{"compound": "bare monoclinic HfO2(-111)", "system": "surface Hf atom (bonded to 6 O, and to Cl of the adsorbate; 0.9 Å below the adsorbate-free surface's top heavy atom) beside the adsorbed product of the step MoO2Cl2 → MoO2Cl* + Cl*, coverage 0.76 per nm²", "method": "r²SCAN ΔSCF on r²SCAN+rVV10 geometries", "remark": "its lab check passed, but had no case like this; its calibration, in a metal, may not carry over; the product may have lower forms; less sure for a transition metal in a compound", "hafnium 4f7/2 ionisation energy referred to the adsorbate-free surface's vacuum level after calibration against a single measured line [eV]": 22.04}
{"compound": "α-cristobalite SiO2(101) with 4.9 single silanols per nm²", "system": "Hf atom (in C6H17HfN2; bonded to H and 2 N, and to 2 O of the surface) of the adsorbed product of the step O-Hf(NEtMe)3* + H2 → O-HfH(NEtMe)2* + HNEtMe (earlier: Hf(NEtMe)4 binds at O-H and loses NEtMe as HNEtMe), coverage 0.61 per nm²", "method": "PBEsol ΔSCF on r²SCAN+rVV10 geometries", "remark": "its lab check passed, but had no case like this; its calibration, in a metal, may not carry over; the product may have lower forms; less sure for a transition metal in a compound", "hafnium 4f7/2 ionisation energy referred to the adsorbate-free surface's vacuum level after calibration against a single measured line [eV]": 20.66}